Computed values

crystal; functional; remark; lg(k_rev/s⁻¹) at 300 °C, site-normalised, unit coverages
the reaction Co(CH2CHCH2)(CO)* → Co(CO)* + CH2CHCH2* on Co(0001); harmonic transition-state theory on optB88-vdW//rev-vdW-DF2; "the same calculation in rev-vdW-DF2 missed its lab check on barriers; a ligand is bound by another atom than usual; DFT didn't follow the whole path"; 8.8